Computed values

SevenNet-l3i5 (machine-learned potential) run on Ga₄SiO₄ (I4̄, #82) finished: average volume per atom = 16.1 Å^3/atom